Calculations on the reaction Rh(acac)(cod)* → Rh(cod)* + acac* on Rh(111) (acac: acetylacetonate, cod: 1,5-cyclooctadiene) with harmonic transition-state theory on optB88-vdW//rev-vdW-DF2 (remark: the same calculation in rev-vdW-DF2 missed its lab check on barriers) yield a log10 of the forward rate constant in s⁻¹ at 200 °C of 9.9, a log10 of the forward rate constant in s⁻¹ at 300 °C of 10.6, a log10 of the forward rate constant in s⁻¹ at 400 °C of 11.1, a base-10 logarithm of the per-site reverse rate constant in s⁻¹ at 300 °C and unit coverages of 9.6 and a log10 of the reactive sticking coefficient at 300 °C of 0.0.
With harmonic transition-state theory on rev-vdW-DF2, we obtain for the reaction CH3NH2* → CH3* + NH2* on Ru(10-15) (remark: this method missed its lab check on barriers) a log10 of the forward rate constant in s⁻¹ at 200 °C of -3.8, a log10 of the forward rate constant in s⁻¹ at 300 °C of -0.8, a log10 of the forward rate constant in s⁻¹ at 400 °C of 1.2, a base-10 logarithm of the per-site reverse rate constant in s⁻¹ at 300 °C and unit coverages of -10.1 and a log10 of the reactive sticking coefficient at 300 °C of -4.1.